## Ge₂Mg₂Se₂STe (Cm, No. 8)
DFT (LDA) results
remark: doubtful: it includes the strain energy of another functional's geometry
energy relative to the composition-weighted average of Ge₂Mg₂S₃Te and Ge₂Mg₂Se₃Te in their Cm forms: 7.123 meV atom⁻¹